GaInO4Zn in R3m, No. 160, niobium atom occupying a gallium lattice site, ordered model, q = +2, n_def = 1×10²⁰ cm⁻³, T = 300 K, BTE-RTA without phonon-carrier scattering by PBEsol (partly with r²SCAN force constants) + T-matrix and Boltzmann transport (remark: the same calculation in r2SCAN missed its lab check on dopants that give free carriers; the defect's scattering is probably a little low; the real, disordered material conducts heat much less well) => phonon MFP at 50% thermal conductivity accumulation 200 nm